Calculated properties

Compound & Space group & Functional & Result \\
\hline
CdSb2 & P-3m1 & r²SCAN+rVV10 & nearest neighbours (Sb–Sb) 2.99 Å; nearest neighbours (Cd–Sb) 3.05 Å \\
BaFeRhAs2 & I-4m2 & r²SCAN & nearest neighbours (Fe–As) 2.43 Å; nearest neighbours (Rh–As) 2.43 Å; nearest neighbours (Ba–As) 3.46 Å \\